{"compound": "Ru2B3C", "space_group": "Fmm2", "method": "PBEsol", "mean C–neighbor distance (3 nearest neighbors) [Å]": 1.744}
{"compound": "Ag4SiCO6", "space_group": "Pm", "method": "r2SCAN", "mean C–neighbor distance (3 nearest neighbors) [Å]": 1.292, "mean Si–neighbor distance (3 nearest neighbors) [Å]": 1.645}